First-principles data

With WC, we obtain for ordered BaLaZr$_{1.5}$Ti$_{0.5}$N$_{5}$ (I4mm, No. 107) (remark: doubtful: it includes the strain energy of another functional's geometry) a ΔH$_{f}$ of -1.50 eV/atom.
With MS2, we obtain for ScAsTe (Pnma, No. 62) (remark: doubtful: it includes the strain energy of another functional's geometry) a ΔH$_{f}$ of -1.10 eV/atom.
With GGA-PBEsol, we obtain for CoPdPt$_{2}$Se$_{6}$ (R-3, No. 148) a ΔH$_{f}$ of -0.31 eV/atom.
Calculations on Ta$_{5}$S$_{8}$ (C2/m, No. 12) with r2SCAN+D3(BJ) yield a ΔH$_{f}$ of -1.27 eV/atom.
With AM05, we obtain for ordered Hf$_{0.25}$Zr$_{0.75}$Re$_{2}$ (P3m1, No. 156) (remark: doubtful: it includes the strain energy of another functional's geometry) a ΔH$_{f}$ of -0.35 eV/atom.
Calculations on ordered Hg$_{0.4}$Zn$_{0.6}$Se$_{0.6}$Te$_{0.4}$ (Cm, No. 8) with PET-OMat-S (machine-learned potential) yield a ΔH$_{f}$ of -0.42 eV/atom.
With MS0, we obtain for ordered Rb$_{0.2}$K$_{0.8}$F (C2/m, No. 12) (remark: doubtful: it includes the strain energy of another functional's geometry) a ΔH$_{f}$ of -2.75 eV/atom.
With r²SCAN, we obtain for SrYAuS$_{3}$ (P2$_{1}$/m, No. 11) a ΔH$_{f}$ of -1.81 eV/atom.
Calculations on ordered ZrSe$_{0.5}$Te$_{1.5}$ (Pm, No. 6) with rev-vdW-DF2 yield a ΔH$_{f}$ of -1.01 eV/atom.
With GGA-PBEsol, we obtain for PtPdNi$_{2}$Si$_{2}$Ge$_{2}$ (Pm, No. 6) a ΔH$_{f}$ of -0.52 eV/atom.
Calculations on Mg$_{3}$Y$_{2}$Au$_{2}$ (Cmmm, No. 65) with r2SCAN+rVV10 yield a ΔH$_{f}$ of -0.51 eV/atom.
Calculations on Ta$_{3}$W$_{2}$Mo$_{2}$ (P-1, No. 2) with r²SCAN yield a ΔH$_{f}$ of -0.09 eV/atom.
With GGA-PBEsol, we obtain for TaNbO5 (Cm) a ΔH$_{f}$ of -2.71 eV/atom.
Calculations on In$_{6}$NP$_{3}$As$_{2}$ (Cm, No. 8) with DFT-LDA (remark: doubtful: it includes the strain energy of another functional's geometry) yield a ΔH$_{f}$ of -0.14 eV/atom.
With GGA-PBEsol, we obtain for V$_{3}$B$_{2}$ (Cmcm, No. 63) a ΔH$_{f}$ of -0.41 eV/atom. In experiments on V3B2 (P4/mbm), the formation enthalpy is -0.62965 eV/atom (298 K).
Calculations on Na$_{3}$H$_{2}$I (Immm, No. 71) with r²SCAN yield a ΔH$_{f}$ of -0.70 eV/atom.
With LDA+SOC, we obtain for RhTeBr (P3m1, No. 156) a ΔH$_{f}$ of -0.55 eV/atom.
With HSE, we obtain for HfZrAuAg (P4mm, No. 99) (remark: doubtful: it includes the strain energy of another functional's geometry) a ΔH$_{f}$ of -0.35 eV/atom.
With SevenNet-l3i5 (machine-learned potential), we obtain for Nb7WCo16 (P-43m) a ΔH$_{f}$ of -0.17 eV/atom.
Calculations on YSc$_{2}$CuAl$_{3}$Ge$_{2}$ (Amm2, No. 38) with vdW-DF (remark: doubtful: it includes the strain energy of another functional's geometry) yield a ΔH$_{f}$ of -0.60 eV/atom.
With PET-OMat-S (machine-learned potential), we obtain for ZrVCo (Imma, No. 74) a ΔH$_{f}$ of -0.26 eV/atom.
Calculations on CrMnAl (I4mm, No. 107) with GGA-PBEsol yield a ΔH$_{f}$ of -0.24 eV/atom.
With r²SCAN, we obtain for In2SnMoO8 (Cmmm) a ΔH$_{f}$ of -1.90 eV/atom.
Calculations on Ti$_{2}$Mo$_{2}$N$_{3}$ (I4/mmm, No. 139) with SevenNet-l3i5 (machine-learned potential) yield a ΔH$_{f}$ of -1.04 eV/atom.
Calculations on La4Co2ZnCd2 (Pm) with MS1 (remark: doubtful: it includes the strain energy of another functional's geometry) yield a ΔH$_{f}$ of -0.23 eV/atom.
With HSE, we obtain for Ag$_{5}$Sn (C2/m, No. 12) (remark: doubtful: it includes the strain energy of another functional's geometry) a ΔH$_{f}$ of -0.01 eV/atom.
Calculations on Mg3Ni2PdGa3 (P-6) with DFT-LDA (remark: doubtful: it includes the strain energy of another functional's geometry) yield a ΔH$_{f}$ of -0.40 eV/atom.
With PET-OMat-S (machine-learned potential), we obtain for K$_{6}$AsBi (P-6m2, No. 187) a ΔH$_{f}$ of -0.34 eV/atom.
With BEEF-vdW, we obtain for Ta$_{2}$RuPt (C2/m, No. 12) (remark: doubtful: it includes the strain energy of another functional's geometry) a ΔH$_{f}$ of -0.41 eV/atom.
With PET-OMAD-S (machine-learned potential), we obtain for CaMg$_{11}$Pd (C2/m, No. 12) a ΔH$_{f}$ of -0.13 eV/atom.
Calculations on Fe$_{2}$PtAl$_{3}$ (P4/mmm, No. 123) with MACE-MPA-0 (machine-learned potential) yield a ΔH$_{f}$ of -0.57 eV/atom.
With r2SCAN+rVV10, we obtain for a freestanding sheet of Ni$_{5}$SnSe$_{2}$ (I4/mmm, No. 139) (1 layer) a ΔH$_{f}$ of -0.23 eV/atom.